First-principles data

ilmenite-type ZnSnO<sub>3</sub> (space group R-3), (0001) slab, 9.5 Å thin film by DFT-PBEsol → EA 5.2 eV